Calculated properties

Crystal	System	Functional	Remark	Result
(001)-oriented Si with an otherwise Cl-saturated 2×1 surface reconstruction	reaction C2H4(g) → C2H4* (addition to dangling bonds; one C atom bonds to each site) at the two atoms of one dimer (bare Si and bare Si), in-plane supercell area of 2.36 nm²	rev-vdW-DF2//r2SCAN+rVV10	not checked against measurements	adsorption energy before reaction (negative if bound) -0.96 eV; reaction energy (from the separated reactants to the product) -2.39 eV
α-cristobalite SiO2(101) with 4.9 Q3 silanols (single Si-OH) per nm²	reaction O-SiMe3* + InMe3 → O-InMe2* + SiMe4 (inhibitor's displacement; following O-H* + SiMe3(NMe2) → O-SiMe3* + HNMe2; the grafted Si is bonded to one O of the surface), A = 1.63 nm² per surface cell	RPBE//r2SCAN+rVV10	not checked against measurements	adsorption energy before reaction (negative if bound) 0.14 eV; reaction energy (from the separated reactants to the separated products) -0.09 eV; reaction energy (from the separated reactants to the adsorbed products, before desorption) 0.24 eV; desorption energy of the gaseous product -0.33 eV